Simulation summary

Crystal, Symmetry, System, Theory, Remark, Result
La2PtSe, P6_3/mmc, -, rev-vdW-DF2, -, density of states within about 0.4 eV of the Fermi level 0.659 states/eV per atom
Sc4GeCBi, P21/m, "Cd substituting for Bi, 1 in 4", DFT-r2SCAN, -, density of states within about 0.4 eV of the Fermi level 0.463 states/eV per atom
Ag2Cu3NiSn2, Pm, "neutral missing Ni atom (v_{Ni}), cell size N_atoms = 32", DFT-r2SCAN, -, density of states within about 0.4 eV of the Fermi level 0.348 states/eV per atom
Ni6In2SnSb, P2, "substitutional Al impurity at the In site (Al_{In}) (site 2 of 2), 1/6 substitution", HSE12, -, density of states within about 0.4 eV of the Fermi level 0.340 states/eV per atom
L10 CoPt, P4/mmm, "substitutional Li impurity at the Pt site (Li_{Pt}), 1/16 substitution", r2SCAN+rVV10, -, density of states within about 0.4 eV of the Fermi level 0.810 states/eV per atom; spin polarisation near the Fermi level -65.26 %; net spin moment of the cell 39.02 μB; largest spin moment on one atom 2.196 μB
Zr5Sn4, P6_3/mcm, "substitutional Nb impurity at the Zr site (Nb_{Zr}) (7-fold site), 1/20 substitution", DFT-PBEsol, -, density of states within about 0.4 eV of the Fermi level 0.562 states/eV per atom
Au3Cu5, Cmmm, "substitutional Zn impurity at the Cu site (Zn_{Cu}) (site 1 of 3), 1/20 substitution", optPBE-vdW, -, density of states within about 0.4 eV of the Fermi level 0.278 states/eV per atom
La2Ru2SnSi, P4mm, -, r2SCAN+SOC, -, density of states within about 0.4 eV of the Fermi level 0.688 states/eV per atom
Ag2Au3Sn, C2, -, WC, -, density of states within about 0.4 eV of the Fermi level 0.296 states/eV per atom
Ta3IrRu3Al, I4mm, -, DFT-r2SCAN, -, density of states within about 0.4 eV of the Fermi level 0.497 states/eV per atom
VTiCN, R3m, "neutral native C interstitial (C_{i}), cell size N_atoms = 32", vdW-DF3-opt1, -, density of states within about 0.4 eV of the Fermi level 0.439 states/eV per atom
CaNi3Cu2, Cmmm, -, DFT-r2SCAN, -, density of states within about 0.4 eV of the Fermi level 0.912 states/eV per atom
Co2Pd7Ni5, P3m1, "Ag substituting for Ni (site 5 of 5), 6.67% Ag", DFT-r2SCAN, -, density of states within about 0.4 eV of the Fermi level 1.028 states/eV per atom; spin polarisation near the Fermi level -63.83 %; net spin moment of the cell 30.08 μB; largest spin moment on one atom 2.214 μB
Zr6VSb2, P31m, -, DFT (LDA), -, density of states within about 0.4 eV of the Fermi level 0.904 states/eV per atom
W2Mn4GeSi, P4/mmm, -, mBEEF, -, density of states within about 0.4 eV of the Fermi level 0.360 states/eV per atom
Sr2Ir4GeSb3, P-4m2, -, DFT-r2SCAN, "doubtful: the average over energy may be far from the value at the Fermi level itself, and can even change the other way", density of states within about 0.4 eV of the Fermi level 0.498 states/eV per atom
TiNb2Mo3, P4/mmm, -, WC, -, density of states within about 0.4 eV of the Fermi level 1.052 states/eV per atom
PtAg3, P-6m2, "substitutional Mg impurity at the Ag site (Mg_{Ag}) (next to 12 Ag), 8.33% Mg substitution", HISS, -, density of states within about 0.4 eV of the Fermi level 0.324 states/eV per atom
NbCo3Ni3Al, Amm2, "substitutional Sn impurity at the Al site (Sn_{Al}), 1/4 substitution", DFT-HSE06, "doubtful: the cells may be in different spin or electronic states, so their differences needn't come from the stated change", density of states within about 0.4 eV of the Fermi level 0.350 states/eV per atom; spin polarisation near the Fermi level -20.62 %; net spin moment of the cell 20.62 μB; largest spin moment on one atom 1.928 μB
IrNi3Si2, Pmc2_1, "neutral missing Ir atom (v_{Ir}), cell size N_atoms = 24", DFT-PBEsol, -, density of states within about 0.4 eV of the Fermi level 0.337 states/eV per atom
Sc2Ge2Te5, R3m, "substitutional Sb impurity at the Te site (Sb_{Te}) (site 4 of 5), 1/20 substitution", r2SCAN-L, -, density of states within about 0.4 eV of the Fermi level 0.204 states/eV per atom
IrGa4Al, I4/mcm, -, vdW-DF3-opt1, -, density of states within about 0.4 eV of the Fermi level 0.360 states/eV per atom
θ-CuGa2, P4/mmm, "Si substituting for Ga, 12.5% Si", v2-sregTM, -, density of states within about 0.4 eV of the Fermi level 0.271 states/eV per atom
PdCuSn4, Fmmm, "neutral Cu-on-Sn antisite, 24-atom cell", DFT-HSE06, -, density of states within about 0.4 eV of the Fermi level 0.348 states/eV per atom
AgCuIn4, Fmmm, -, r2SCAN+D3(BJ)-ATM, -, density of states within about 0.4 eV of the Fermi level 0.337 states/eV per atom
TiVAl2, I4/mmm, -, rev-vdW-DF2, -, density of states within about 0.4 eV of the Fermi level 0.731 states/eV per atom
La3IrIn3Sn2, P-62m, -, DFT-PBEsol, -, density of states within about 0.4 eV of the Fermi level 0.409 states/eV per atom; shear modulus (Hill average) 45.43 GPa; Young's modulus (Hill average) 112.8 GPa; elastic constant C11 119.4 GPa; elastic constant C12 42.60 GPa; elastic constant C13 50.59 GPa
W2Co3CuNi2, C2, -, DFT-PBEsol, -, density of states within about 0.4 eV of the Fermi level 0.706 states/eV per atom; energy of mixing from W2Co3Ni3 and W2Co3Cu3 in the R32 structure -9.422 meV/atom
Ti2Fe4AlGa, Pmma, "Hf substituting for Ti (14-fold site), 12.5% Hf", DFT-PBEsol, -, density of states within about 0.4 eV of the Fermi level 1.092 states/eV per atom; spin polarisation near the Fermi level -32.03 %; net spin moment of the cell 4.355 μB; largest spin moment on one atom 0.475 μB
Sn2Te3, R-3m, "substitutional Se impurity at the Te site (Se_{Te}) (3-fold site), 1/21 substitution", DFT (LDA), -, density of states within about 0.4 eV of the Fermi level 0.489 states/eV per atom
ordered Sr4As0.5P2.5, I-4, "neutral missing P atom (v_{P}) (site 2 of 2), cell size N_atoms = 28", DFT-HSE06, -, density of states within about 0.4 eV of the Fermi level 0.397 states/eV per atom
Ag2Cu3Al8, Cmmm, "neutral Ag on the Cu site (Ag_{Cu}) (14-fold site), cell size N_atoms = 26", DFT-PBEsol, -, density of states within about 0.4 eV of the Fermi level 0.258 states/eV per atom